{"formula": "aqueous [WOCl(OH)2(H2O)2]", "case": "distorted octahedral, doublet", "xc": "ωB97M-V/SMD//B3LYP-D4 with no outer waters", "Wiberg index W_W–Cl": 0.58, "W–oxo Wiberg bond index": 1.80, "minimum W–OH Wiberg bond order": 0.74, "max. WBI(W–OH)": 0.79, "min. W–O(aqua) Wiberg bond order (WBO)": 0.20, "maximum W–OH₂ Wiberg bond index": 0.32}